Calculations on a neutral Fe_Co center in Ti2FeCoSb2 (space group I-42d, No. 122) (simulation box of 24 atoms) with rev-vdW-DF2 yield a density of electronic states g(E) within roughly 0.4 eV on either side of the Fermi level of 0.961 states/eV per atom, a spin polarisation near the Fermi level of -38.22 %, a total spin magnetic moment of the cell of 4.696 μ_B and a maximum spin magnetic moment on a single atom of 1.119 μ_B.